DFT results

[r²SCAN+rVV10] C₁₈H₂₄O₂ [P1̄]: formation energy = -0.17 eV/atom